Task: estimate the HSE06 hybrid DFT result for C12H30N8O6Pt (space group P-1).
Answer: calculated VBM–CBM gap 3.61 eV

Task: estimate the r2SCAN meta-GGA result for SrGd2O4 (space group Pnma).
Answer: magnetic moment per atom 0.00 μB per atom

Task: estimate the r2SCAN+rVV10 result for (NH4)3Ta2(NH)3Cl7 (space group Cmcm).
Answer: Ta 5d orbital occupancy per atom 2.6, centroid of the occupied Ta 5d PDOS (E_VBM = 0) -3.44 eV, N 2p orbital occupancy per atom 4.2, centroid of the occupied N 2p PDOS (E_VBM = 0) -5.67 eV, H 1s orbital occupancy per atom 0.4 and centroid of the occupied H 1s PDOS (E_VBM = 0) -7.76 eV

Task: estimate the r2SCAN meta-GGA result for the 193Ir Mössbauer spectrum of Y5Co2Ir (space group I4/mcm).
Answer: Ir isomer shift relative to Ir metal 2.04 mm/s